Simulation summary

| formula | symmetry | method | density [g cm⁻³] | energy above the convex hull of competing phases [meV per atom] | cohesive energy (E_coh) [eV/atom] | total density of states (TDOS) at EF [per eV per atom] |
|---|---|---|---|---|---|---|
| Ta7Nb12N20 | R-3m | DFT-r2SCAN | 10.45 | 43 | 7.16 | 0.20 |